We ran r2SCAN+U with independent particles and HSE06's gap, at long wavelengths on rhombohedral MgFe2Ti2SnP6O24 (space group R3) (gap: HSE06, wavelength: 589, thickness: 500) and found that its static refractive index in the independent-particle approximation is 1.86 and its independent-particle birefringence Δn in the long-wavelength limit is 0.050.

When orthorhombic NiZr2Sc (space group Cmcm) is calculated with the RPA on formation and cohesion (on r2SCAN's orbitals), the RPA cohesive energy is 5.23 eV per atom.

When the (001) surface of orthorhombic ZnPdSc (space group Cmcm) is calculated with r2SCAN, the E_surf is 1.5 J/m2.

We ran r2SCAN+rVV10 on the (001) surface of SrTa2O6 (space group Pnma) (remark: perhaps lowered by a distortion) and found that its E_surf is 1.2 J/m2.

When the (021) surface of Rb3(SH)S (space group P21/c) is calculated with r2SCAN+rVV10 (remark: perhaps lowered by a distortion), the E_surf is 0.3 J/m2.

We ran r2SCAN on RuAuBe2 (space group P4/mmm) and found that its volume per atom is 12 Å³ per atom.

When the (11-2) surface of monoclinic ZnAgCa (space group C2/m) is calculated with r2SCAN+rVV10, the vacuum work function is 3.4 eV.

When BaCaMoF7 (space group P21/c) is calculated with r2SCAN+U, the theoretical density is 4.47 g/cm^3 and the energy relative to competing phases is 27 meV per atom.

We ran r2SCAN on the (001) surface of tetragonal MgB2C2 (space group I4/mcm) (remark: may be polar) and found that its E_surf is 1.6 J/m2.

When nickel at the copper position (NiCu) in monoclinic GaIn2Cu3Se6 (space group C2) is calculated with the study of a defect (r2SCAN, against HSE06's band edges), the energy of formation of the defect with the Fermi energy at the gap centre, in the growth limit that favours it is 0.34 eV.

We ran r2SCAN+rVV10 on Hf2MoIn (space group P4/mmm) and found that its rigidity modulus is 63 GPa and its Young modulus is 164 GPa.

When Ga0.5In0.5As (alloy) is measured, the band gap is 0.8 eV (polycrystal, 100 K, direct, n = 5e16 to 2.5e18 cm-3, photoconductivity). We ran HSEsol on CuAu-I ordered InGaAs2 (space group P-4m2) and found that its calculated band-gap energy is 0.7 eV.

We ran DD-RSH-CAM with spin-orbit coupling on K2Y2B2P4O16(OH)2 (space group P-1) and found that its offset of the lowest direct gap above the band gap calculated with DD-RSH-CAM is 0.03 eV.

We ran r2SCAN+U on the (100) surface of tetragonal GeV3O9 (space group P4/ncc) (on: cation) and found that its H2O adsorption energy (ΔE_ads) at a cationic metal or metalloid center is -1.03 eV, its NH3 adsorption energy (ΔE_ads) at a cationic metal or metalloid center is -1.39 eV and its relative energy of adsorption ΔE_ad(H2O) − ΔE_ad(NH3) at a surface metal or metalloid ion is 0.37 eV.

We ran r2SCAN on the (100) surface of orthorhombic CuMn8Sr8Na7H48 (space group Imm2) and found that its ionisation energy is 3.0 eV.

We ran HSE06 on trigonal ordered Mg0.2Cd0.8O (space group P3m1) and found that its calculated band-gap energy is 0.9 eV.